Simulation summary

Within DFT-PBEsol, amorphous-phase Ta60Ti15N25 (liquid-quenched) (remark: a learned potential made the glass) is found to have a shortest distance from Ti to the nearest Ti of 2.66 Å, a shortest distance from Ti to the nearest N of 1.88 Å, a shortest distance from Ti to the nearest Ta of 2.53 Å, a shortest distance from N to the nearest N of 2.60 Å, a shortest distance from N to the nearest Ta of 1.98 Å and a shortest distance from Ta to the nearest Ta of 2.53 Å. Randomly placed Ti atoms on Ta sites in Ta (Im-3m) (6.0 per 100 lattice sites) was studied in DFT-PBEsol, where its shortest distance from Ti to the nearest Ti equals 2.84 Å, its shortest distance from Ti to the nearest Ta equals 2.81 Å and its shortest distance from Ta to the nearest Ta equals 2.80 Å.